[PBEsol] zinc diffusion along the Σ5 (210)[001] symmetric tilt grain boundary in fcc rhodium (remark: the same calculation in r2SCAN missed its lab check): activation energy including any defect formation (along [001]) = 1.89 eV, activation energy including any defect formation (along [1-20]) = 2.40 eV, activation energy in the easiest direction minus the bulk's = -1.93 eV, activation energy in the easiest direction minus the bulk's, plus the segregation energy = -2.25 eV
[PBEsol] O diffusion along the coincidence interface of Cu(111) with Al-terminated wurtzite AlN(0001), matched at 13:9 surface cells, rotated by 13.9°, AlN strained by -2.2% and -2.2% (remark: the same calculation in r2SCAN missed its lab check; an idealized interface): activation energy including any defect formation (along [-101]) = 0.69 eV, activation energy including any defect formation (along [1-21]) = 0.69 eV, activation energy in the easiest direction minus the bulk's = 0.11 eV, activation energy in the easiest direction minus the bulk's, plus the segregation energy = -2.39 eV
[RPBE] In transport along the (10-12)/[1-210] symmetric tilt grain boundary in hexagonal close-packed Ru (remark: the same calculation in r2SCAN missed its lab check): activation energy including any defect formation (along [1-210]) = 3.35 eV, activation energy including any defect formation (along [10-1-1]) = 4.00 eV, activation energy in the easiest direction minus the bulk's = -1.08 eV, activation energy in the easiest direction minus the bulk's, plus the segregation energy = -1.75 eV
[r2SCAN] F diffusion along the Σ11 (113)[1-10] symmetric tilt grain boundary in bcc W (remark: this method missed its lab check): activation energy including any defect formation (along [1-10]) = 0.67 eV, activation energy including any defect formation (along [33-2]) = 3.55 eV, activation energy in the easiest direction minus the bulk's = -0.28 eV, activation energy in the easiest direction minus the bulk's, plus the segregation energy = -3.84 eV
[r2SCAN] Cl diffusion along the Σ5 (001) twist grain boundary in bcc Mo (remark: this method missed its lab check): activation energy including any defect formation (along [310]) = 1.45 eV, activation energy including any defect formation (along [-130]) = 1.45 eV, activation energy in the easiest direction minus the bulk's = -1.62 eV, activation energy in the easiest direction minus the bulk's, plus the segregation energy = -3.79 eV
[r2SCAN] Si diffusion along the coincident-site Ru(0001)/TiN(111) heterointerface (Ti-terminated TiN), 16:13 supercell match, relative rotation 13.9°, with the strain (0.3% and 0.3%) applied to TiN (remark: this method missed its lab check; an idealized interface): activation energy including any defect formation (along [2-1-10]) = 3.55 eV, activation energy including any defect formation (along [01-10]) = 3.55 eV, activation energy in the easiest direction minus the bulk's = -0.77 eV, activation energy in the easiest direction minus the bulk's, plus the segregation energy = -1.38 eV
[PBEsol] H diffusion along the coincidence interface of Cu(111) with C-terminated 3C-SiC(-1-1-1), 13:9 supercell match, relative rotation 13.9°, with the strain (-1.4% and -1.4%) applied to SiC (remark: the same calculation in r2SCAN missed its lab check; an idealized interface): activation energy including any defect formation (along [-101]) = 0.57 eV, activation energy including any defect formation (along [1-21]) = 0.57 eV, activation energy in the easiest direction minus the bulk's = 0.17 eV, activation energy in the easiest direction minus the bulk's, plus the segregation energy = -0.03 eV
[PBEsol] Cl diffusion along the Σ5 (210)[001] symmetric tilt grain boundary in fcc Ag (remark: the same calculation in r2SCAN missed its lab check): activation energy including any defect formation (along [001]) = 0.58 eV, activation energy including any defect formation (along [1-20]) = 0.75 eV
[RPBE] sulfur diffusing through bulk iridium (remark: the same calculation in r2SCAN missed its lab check): activation energy including any defect formation = 2.62 eV
[r2SCAN] Ir self-diffusion along the coincidence interface of Ir(111) with β-Si3N4(0001), 25:3 supercell match, relative rotation 30°, with the strain (3.2% and 3.2%) applied to Si3N4 (remark: this method missed its lab check; an idealized interface): activation energy including any defect formation (along [-101]) = 2.73 eV, activation energy including any defect formation (along [1-21]) = 2.73 eV, activation energy in the easiest direction minus the bulk's = -1.60 eV
[PBEsol] O diffusion along the coincidence interface of Mo(110) with N-terminated wurtzite AlN(000-1), matched at 6:5 surface cells, rotated by 19.5°, AlN strained by 1.4% and -0.6% (remark: the same calculation in r2SCAN missed its lab check; an idealized interface): activation energy including any defect formation (along [-111]) = 2.12 eV, activation energy including any defect formation (along [1-12]) = 2.12 eV
[r2SCAN+rVV10] O diffusion along the coincidence interface of Cu(111) with two sheets of graphene, supercell with 12:13 surface unit cells, rotation angle 16.1°, in-plane strains in graphene of -1.5% and -1.5% (remark: the same calculation in r2SCAN missed its lab check; an idealized interface): activation energy including any defect formation (along [-101]) = 0.39 eV, activation energy including any defect formation (along [1-21]) = 0.39 eV, activation energy in the easiest direction minus the bulk's = -0.24 eV, activation energy in the easiest direction minus the bulk's, plus the segregation energy = -1.97 eV